Computed values

Q: What does r2SCAN with semicore states give for an O atom (bonded to 3 Ga at 1.84 to 1.98 Å) in amorphous oxide of In and Ga in the atomic ratio 1:2 (defect-free, melt-quenched sample 4) (remark: such values missed their lab check; a learned potential made the glass)?
A: The quadrupole coupling C_Q of ¹⁷O is 5.79 MHz.

Task: estimate the LAK on r2SCAN geometries result for an O atom (bonded to 4 In at 2.09 to 2.52 Å) in amorphous oxide of In and Ga in the atomic ratio 2:1 (defect-free, melt-quenched sample 3) (remark: such values missed their lab check; a learned potential made the glass).
Answer: quadrupole coupling C_Q of ¹⁷O 3.18 MHz

Task: estimate the HSE06 on r2SCAN geometries result for an O atom (bonded to 1 In, 1 Ga and 1 Zn; 2.80 Å from the defect) at an O vacancy with one H 2.6 Å away (charge -1; as H on metal; the missing O was bonded to 1 In, 1 Ga and 1 Zn; the metals nearest to the vacant site are In at 1.5 Å, Ga at 1.6 Å, Ga at 2.6 Å, Ga at 3.5 Å and Ga at 3.6 Å) in amorphous InGaZnO4 (remark: such values missed their lab check; a learned potential made the glass; the structure isn't a minimum in HSE06; metals trap two of the electrons, and in HSE06 such forms are almost never as stable as charge +1; the sign means little, as η is near 1).
Answer: quadrupole coupling C_Q of ¹⁷O -4.24 MHz

Task: estimate the LAK on r2SCAN geometries result for an O atom (bonded to 3 Ga; 2.72 Å from the defect) at an O vacancy holding two H (charge 0; as two H on metals; the missing O was bonded to 3 Ga; nearest metals Ga at 1.9 Å, Ga at 2.1 Å, Ga at 2.6 Å, Ga at 3.0 Å and Ga at 3.4 Å) in amorphous Ga-Zn oxide (Ga:Zn = 5:1) (remark: such values missed their lab check; a learned potential made the glass).
Answer: quadrupole coupling C_Q of ¹⁷O 6.07 MHz

Task: estimate the r2SCAN with semicore states result for an O atom (bonded to 3 In and 1 Zn at 2.12 to 2.28 Å) in amorphous oxide of In and Zn in the atomic ratio 1:2 (defect-free, melt-quenched sample 6) (remark: such values missed their lab check; a learned potential made the glass).
Answer: quadrupole coupling C_Q of ¹⁷O -2.77 MHz

Task: estimate the r2SCAN with semicore states result for an O atom (bonded to 2 Ga and 1 Zn at 1.83 to 1.93 Å) (the higher in coupling of 2 such) in amorphous oxide of Ga and Zn in the atomic ratio 1:2 (defect-free, melt-quenched sample 3) (remark: such values missed their lab check; a learned potential made the glass).
Answer: quadrupole coupling C_Q of ¹⁷O 5.57 MHz

Task: estimate the LAK on r2SCAN geometries result for an O atom (bonded to 2 In and 2 Zn; 3.68 Å from the defect) at interstitial H (charge +1; as a hydroxyl; nearest metals Zn at 2.3 Å, In at 2.6 Å, In at 2.6 Å, In at 2.6 Å and In at 3.0 Å) in amorphous indium gallium zinc oxide with an atomic ratio of In:Ga:Zn = 3:1:1 (remark: such values missed their lab check; a learned potential made the glass; the structure isn't a minimum in HSE06; includes a lasting rearrangement of the glass).
Answer: quadrupole coupling C_Q of ¹⁷O 2.11 MHz

Q: What does r²SCAN give for an O atom (bonded to 2 Ga and 1 Zn; 3.43 Å from the defect) at interstitial H (charge -1; as H on metal; nearest metals Zn at 1.7 Å, In at 1.8 Å, Ga at 2.8 Å, Ga at 2.9 Å and Ga at 3.4 Å) in amorphous In-Ga-Zn oxide (In:Ga:Zn = 1:4:1) (remark: such values missed their lab check; a learned potential made the glass; usually not the lowest form at this charge)?
A: The quadrupole coupling C_Q of ¹⁷O is 5.26 MHz and the field-gradient asymmetry η is 0.34.

Task: estimate the LAK on r2SCAN geometries result for an O atom (bonded to 1 Ga and 2 Zn at 1.80 to 1.94 Å) in amorphous Ga-Zn oxide (Ga:Zn = 2:1) (defect-free, quenched sample 6) (remark: such values missed their lab check; a learned potential made the glass).
Answer: quadrupole coupling C_Q of ¹⁷O 5.45 MHz

Q: What does r²SCAN give for an O atom (bonded to 2 In and 1 Zn; 2.66 Å from the defect) at interstitial H (charge +1; as a hydroxyl; nearest metals In at 2.6 Å, In at 2.6 Å, In at 2.6 Å, In at 2.7 Å and Zn at 2.8 Å) in amorphous In-Zn oxide (In:Zn = 2:1) (remark: such values missed their lab check; a learned potential made the glass; includes a lasting rearrangement of the glass)?
A: The quadrupole coupling C_Q of ¹⁷O is 5.21 MHz and the field-gradient asymmetry η is 0.52.

Task: estimate the r2SCAN with semicore states result for an O atom (bonded to 2 In and 1 Ga at 1.88 to 2.20 Å) in amorphous oxide of In and Ga in the atomic ratio 1:5 (defect-free, melt-quenched sample 6) (remark: such values missed their lab check; a learned potential made the glass).
Answer: quadrupole coupling C_Q of ¹⁷O 6.18 MHz

Task: estimate the HSE06 on r2SCAN geometries result for an O atom (of a hydroxyl; neighbours Zn at 1.96 Å (which has 4 O), Zn at 2.00 Å (4 O), Zn at 2.21 Å (5 O); H at 0.976 Å; 0.98 Å from the defect) at interstitial H (charge -1; as a hydroxyl; nearest metals Zn at 2.3 Å, Zn at 2.5 Å, Zn at 2.5 Å, Zn at 2.5 Å and In at 2.8 Å) in amorphous oxide of In and Zn in the atomic ratio 1:5 (remark: such values missed their lab check; a learned potential made the glass; it may ionize in a larger cell; metals trap two of the electrons, and in HSE06 such forms are almost never as stable as charge +1; includes a lasting rearrangement of the glass).
Answer: quadrupole coupling C_Q of ¹⁷O -5.61 MHz and field-gradient asymmetry η 0.68

Q: What does LAK on r2SCAN geometries give for an O atom (bonded to 1 Ga and 3 Zn at 1.88 to 2.11 Å) (the lower in coupling of 2 such) in amorphous oxide of Ga and Zn in the atomic ratio 1:1 (defect-free, melt-quenched sample 4) (remark: such values missed their lab check; a learned potential made the glass)?
A: The quadrupole coupling C_Q of ¹⁷O is -2.45 MHz.

Task: estimate the r²SCAN result for an O atom (bonded to 2 In, 1 Ga and 1 Zn; to 2 In and 2 Zn without the defect; 3.14 Å from the defect) at an O vacancy holding two H (charge +2; as one H on metal and a hydroxyl; the missing O was bonded to 2 In and 1 Ga; nearest metals Ga at 1.8 Å, In at 2.3 Å, In at 2.4 Å, Zn at 3.4 Å and Zn at 3.7 Å) in amorphous indium gallium zinc oxide with an atomic ratio of In:Ga:Zn = 5:1:6 (remark: such values missed their lab check; a learned potential made the glass).
Answer: quadrupole coupling C_Q of ¹⁷O -3.09 MHz and field-gradient asymmetry η 0.74

Q: What does LAK on r2SCAN geometries give for an O atom (bonded to 1 Ga and 2 Zn; to 1 In, 1 Ga and 1 Zn without the defect; 3.05 Å from the defect) at an O vacancy (charge +2; the missing O was bonded to 1 In, 1 Ga and 1 Zn; nearest metals Ga at 1.9 Å, Zn at 2.1 Å, In at 3.0 Å, In at 3.1 Å and In at 3.4 Å) in amorphous In-Ga-Zn oxide (In:Ga:Zn = 1:2:1) (remark: such values missed their lab check; a learned potential made the glass; the structure isn't a minimum in HSE06; includes a lasting rearrangement of the glass)?
A: The quadrupole coupling C_Q of ¹⁷O is 4.06 MHz.

Q: What does LAK on r2SCAN geometries give for an O atom (bonded to 2 In, 1 Ga and 1 Zn; to 1 In, 1 Ga and 1 Zn without the defect; 3.89 Å from the defect) at interstitial H (charge -1; as H on metal; nearest metals Ga at 1.6 Å, Zn at 1.9 Å, Zn at 3.1 Å, In at 3.2 Å and In at 3.3 Å) in amorphous indium gallium zinc oxide with an atomic ratio of In:Ga:Zn = 2:1:3 (remark: such values missed their lab check; a learned potential made the glass; usually not the lowest form at this charge; includes a lasting rearrangement of the glass)?
A: The quadrupole coupling C_Q of ¹⁷O is 3.07 MHz.

Task: estimate the r2SCAN with semicore states result for an O atom (bonded to 3 In and 1 Zn at 2.00 to 2.27 Å) in amorphous In-Ga-Zn oxide (In:Ga:Zn = 3:2:1) (defect-free, quenched sample 7) (remark: such values missed their lab check; a learned potential made the glass; the sign means little, as η is near 1).
Answer: quadrupole coupling C_Q of ¹⁷O -1.45 MHz

Task: estimate the r²SCAN result for an O atom (bonded to 3 Ga; 3.36 Å from the defect) at interstitial H (charge -1; as a hydroxyl; nearest metals Ga at 2.5 Å, Ga at 2.5 Å, Ga at 2.7 Å, Ga at 3.2 Å and Ga at 3.2 Å) in Ga$_{2}$O$_{3}$ in the amorphous phase (remark: such values missed their lab check; a learned potential made the glass; metals trap two of the electrons).
Answer: quadrupole coupling C_Q of ¹⁷O 6.24 MHz and field-gradient asymmetry η 0.60

Task: estimate the LAK on r2SCAN geometries result for an O atom (bonded to 3 In and 1 Zn at 2.07 to 2.46 Å) in amorphous oxide of In and Zn in the atomic ratio 5:1 (defect-free, melt-quenched sample 3) (remark: such values missed their lab check; a learned potential made the glass; the sign means little, as η is near 1).
Answer: quadrupole coupling C_Q of ¹⁷O -2.80 MHz

Task: estimate the r²SCAN result for an O atom (bonded to 1 Ga and 3 Zn; 2.47 Å from the defect) at an O vacancy holding two H (charge +2; as one H on metal and a hydroxyl; the missing O was bonded to 2 In and 2 Zn; nearest metals In at 1.9 Å, Zn at 2.1 Å, Zn at 2.2 Å, Ga at 3.1 Å and In at 3.2 Å) in amorphous In-Ga-Zn oxide (In:Ga:Zn = 1:1:4) (remark: such values missed their lab check; a learned potential made the glass).
Answer: quadrupole coupling C_Q of ¹⁷O 2.97 MHz and field-gradient asymmetry η 0.85

Q: What does LAK on r2SCAN geometries give for an O atom (bonded to 1 In, 2 Ga and 1 Zn at 1.87 to 2.20 Å) in amorphous indium gallium zinc oxide with an atomic ratio of In:Ga:Zn = 2:3:1 (defect-free, melt-quenched sample 8) (remark: such values missed their lab check; a learned potential made the glass)?
A: The quadrupole coupling C_Q of ¹⁷O is 3.08 MHz.

Task: estimate the r²SCAN result for an O atom (bonded to 3 In; to 4 In without the defect; 2.54 Å from the defect) at an O vacancy (charge +2; the missing O was bonded to 3 In; nearest metals In at 2.2 Å, In at 2.4 Å, In at 2.6 Å, In at 3.0 Å and In at 3.4 Å) in amorphous In2O3 (remark: such values missed their lab check; a learned potential made the glass).
Answer: quadrupole coupling C_Q of ¹⁷O 4.30 MHz and field-gradient asymmetry η 0.44

Task: estimate the HSE06 on r2SCAN geometries result for an O atom (bonded to 3 In; 2.97 Å from the defect) at an O vacancy (charge +2; the missing O was bonded to 2 In, 1 Ga and 1 Zn; nearest metals In at 2.1 Å, Ga at 2.4 Å, In at 2.7 Å, Zn at 2.7 Å and In at 3.5 Å) in amorphous indium gallium zinc oxide with an atomic ratio of In:Ga:Zn = 2:1:1 (remark: such values missed their lab check; a learned potential made the glass).
Answer: quadrupole coupling C_Q of ¹⁷O 5.22 MHz

Q: What does LAK on r2SCAN geometries give for an O atom (bonded to 3 In and 1 Zn at 1.99 to 2.29 Å) in amorphous indium gallium zinc oxide with an atomic ratio of In:Ga:Zn = 10:1:1 (defect-free, melt-quenched sample 6) (remark: such values missed their lab check; a learned potential made the glass)?
A: The quadrupole coupling C_Q of ¹⁷O is 1.96 MHz.